Computed values

r²SCAN+D3(BJ) predicts that Ca₂SiSe₂S₂ (space group Cc, #9) (remark: doubtful: it includes the strain energy of another functional's geometry) has an excess enthalpy over a mechanical mixture of Ama2 Ca₂SiS₄ and Ama2 Ca₂SiSe₄ of -6.875 meV/atom.